formula	case	theory	remark	initial-state Ga 1s binding-energy shift (relative to its element's mean in the defect-free film) [eV]	initial-state Ga 1s binding-energy shift (relative to the same atom without the defect) [eV]
Ga-Zn-O in the amorphous phase (Ga:Zn at. ratio 2:1)	Ga atom (bonded to 4 O; 3.48 Å from the defect) at an O vacancy (charge 0; the missing O was bonded to 2 Ga and 1 Zn; nearest metals Ga at 1.2 Å, Ga at 1.5 Å, Zn at 2.7 Å, Ga at 3.5 Å and Zn at 3.6 Å)	r2SCAN meta-GGA	not checked against measurements; a learned potential made the glass; includes a lasting rearrangement of the glass; with the core hole its sign may differ	0.55	0.18
In-Ga-O in the amorphous phase (In:Ga at. ratio 2:1)	Ga atom (bonded to 4 O; 3.04 Å from the defect) at interstitial H (charge -1; as H on metal; nearest metals In at 1.8 Å, Ga at 2.5 Å, Ga at 2.8 Å, Ga at 2.9 Å and Ga at 3.0 Å)	r2SCAN meta-GGA	not checked against measurements; a learned potential made the glass; usually not the lowest form at this charge; includes a lasting rearrangement of the glass; without the cell's charged background, about 0.2 eV higher per unit of positive charge; with the core hole its sign may differ	0.55	0.16